With optB88-vdW//r2SCAN+rVV10, we obtain for the reaction MoCl5 → MoCl4* + Cl* at a full inhibitor layer of butanethiol (bound by BuSH → C4H9S* + ½ H2; 5.9 per nm²) on clean Mo(110) (1.54 nm² cell) (remark: not checked against measurements; its electronic state is in doubt; the inhibitors move aside, over an unknown barrier) a reaction energy from the separated reactants to the adsorbed products of -0.98 eV.

With RPBE//rev-vdW-DF2, we obtain for cyclo[C(CHCH2)CH(O)CHCHCHCH]* + O* → cyclo[C(CHCH)CH(O)CHCHCHCH]* + OH* on Ru(10-15) (remark: not checked against measurements) a reaction energy with each species adsorbed separately of 0.68 eV.